Simulation summary

| Compound | Method | Remark | Result |
|---|---|---|---|
| InP–MgS heterointerface, strained to In0.3125Ga0.6875As (110) | HSE06 + SOC | this method failed a lab check: barrier for electrons | electron barrier from the first layer into the second 0.720 eV |
| Fm-3m Pt(100) on Pnnm CrB4(101) | r2SCAN+rVV10 | - | work of separation 4.49 J/m²; shortest distance across 2.08 Å; contact potential 0.511 eV |